Computed values

r2SCAN run on a-InGaZnO₄ cooled at a rate of 3 × 10¹² K/s, O atom (bonded to 2 In and 1 Ga at 1.82 to 2.18 Å), pristine, quenched model 7 (remark: such values missed their lab check; a learned potential made the glass) finished: NQCC C_Q for ¹⁷O = 4.34 MHz, EFG asymmetry parameter η = 0.68